Calculated properties

crystal; space group; method; result
orthorhombic HfV2B4; Immm; DFT (r2SCAN); "field gradient Vzz (Hf) -5.82 ×10²¹ V/m²; field gradient's asymmetry (Hf) 0.51; quadrupole coupling size (Hf) 475 MHz; highest NQR line (Hf) 99.0 MHz; field gradient Vzz (V) -3.42 ×10²¹ V/m²; field gradient's asymmetry (V) 0.71"
tetragonal Na3CmF8; I4/mmm; DFT (r2SCAN); "field gradient Vzz (F) 9.70 ×10²¹ V/m²; field gradient's asymmetry (F) 0.05"
monoclinic Sn4Te3Se; P2/c; r²SCAN+rVV10; "field gradient Vzz (Se) 1.61 ×10²¹ V/m²; field gradient's asymmetry (Se) 0.35"
SnGeSe4; P-42c; r²SCAN+rVV10; "field gradient Vzz (Sn) 3.85 ×10²¹ V/m²; field gradient's asymmetry (Sn) 0.00; field gradient Vzz (Ge) 1.29 ×10²¹ V/m²; field gradient's asymmetry (Ge) 0.39; quadrupole coupling size (Ge) 6.11 MHz; highest NQR line (Ge) 1.01 MHz"